Calculated properties

bare Co(0001), surface Co atom (bonded to 9 Co, and to N of the adsorbate; 0.2 Å above the adsorbate-free surface's top heavy atom; one of 2 alike) beside intact adsorbed benzotriazole, coverage 1.19 per nm² | PBEsol ΔSCF on r2SCAN+rVV10 geometries (remark: its lab check passed, but had no case like this; its calibration, in a metal, may not carry over; about the mean of a spin-split line) | core-level Co 2p3/2 binding energy (from the Fermi level, calibrated to one measured line): 778.20 eV